CoNiGe₂ (space group No. 26) by DFT (LDA) → cell volume per atom 12.5 Å^3/atom
Cu₃Al₅ (space group No. 25), uniaxially strained by -1.5% along [001] by DFT (PBE) → cell volume per atom 14.4 Å^3/atom